| Crystal | Symmetry | Method | Remark | Net magnetic moment [μB per atom] |
|---|---|---|---|---|
| In2AlN3 | #186 | r2SCAN meta-GGA | - | 0.0 |
| In3O4 | Fd-3m | r2SCAN meta-GGA | - | 0.0 |
| Fe6Ti4O15 | P-1 | r²SCAN+U | the magnetic order is undecided | 0.6 |
| MnCu | P4/mmm | r2SCAN meta-GGA | - | 0.0 |
| CaCuIn2 | #63 | r2SCAN meta-GGA | - | 0.0 |
| AgZn2InSe4 | #31 | r²SCAN+rVV10 | - | 0.0 |
| Li6MgPb2 | #164 | r2SCAN meta-GGA | - | 0.0 |
| CaMgAl | #74 | r2SCAN meta-GGA | - | 0.0 |
| Lu2SiI2 | #166 | r²SCAN+D4 | - | 0.0 |
| ordered Mg0.5Zn0.5O | #122 | r2SCAN meta-GGA | - | 0.0 |
| ordered Hf0.5Zr0.5Pt3 | #123 | r2SCAN meta-GGA | - | 0.0 |
| LaNi2Sn2 | #139 | r2SCAN meta-GGA | - | 0.0 |
| V5O12 | #14 | r²SCAN+U | the magnetic order is undecided | 0.1 |
| ZrTi2N4 | #63 | HSE06 hybrid DFT | - | 0.0 |
| Mg2Sn2AsP3 | #5 | r2SCAN meta-GGA | - | 0.0 |
| CaLa2CoO6 | #14 | r²SCAN+U | the magnetic order is undecided | 0.1 |
| Ba2AuScO4 | #123 | r2SCAN meta-GGA | - | 0.0 |
| In2F3 | #14 | r2SCAN meta-GGA | - | 0.0 |
| La2MgFeO6 | C2/m | r2SCAN meta-GGA | - | 0.0 |
| NaP | #19 | r²SCAN+rVV10 | - | 0.0 |
| Li2PdF6 | P42/mnm | r²SCAN0 | - | 0.0 |
| Sc3Sb2Se | #71 | r2SCAN meta-GGA | - | 0.0 |
| LaMnSbO6 | #33 | r2SCAN meta-GGA | - | 0.0 |
| Fe2Sc2Te5 | #36 | r2SCAN meta-GGA | - | 0.0 |